interstitial N$_2$ molecule in amorphous In-Ga-Zn oxide (In:Ga:Zn = 2:3:1), cavity-adjacent position occupied in the 0 charge state by molecular N$_2$, both N atoms uncoordinated by metal, ε$_F$ at the CBM, chemical potential taken from N$_2$ gas
functional: DD-PBE0
remark: a learned potential made the glass; not checked against measurements; without dispersion; one site in one model
formation energy (charge 0): 1.46 eV

wurtzite GaN (space group P63mc), As on N's site next to interstitial F, charge -1
functional: r²SCAN
Bader charge of N (mean over 3 atoms 3.8 Å from the defect's centre): -1.59 e
Bader charge of Ga (one atom 4.4 Å from the defect's centre): 1.62 e

CH$_3$CHCH* dissociation to CH$_3$CCH* + H* over the hexagonal MoSi$_2$(10-11) surface with Si termination
functional: rev-vdW-DF2
C-H distance in the transition state (breaking bond): 1.67 Å
magnitude of the transition state's imaginary frequency (rigid slab): 860 cm-1
net Bader charge on the adsorbate in the transition state: -1.73 e
zero-point correction to the forward barrier: -0.17 eV

Ni2ZnGe (space group Fm-3m), (110) top surface, current in that plane and perpendicular to [1-10], single crystal with fully diffuse surfaces
functional: r2SCAN + a Boltzmann size-effect model
remark: not checked against measurements; its bulk resistivity comes from a calculation that missed its lab check
thin-film resistivity at 295 K (5 nm thick): 22.3 μΩ cm
thin-film resistivity at 295 K (10 nm thick): 18.6 μΩ cm
thin-film resistivity at 295 K (20 nm thick): 16.4 μΩ cm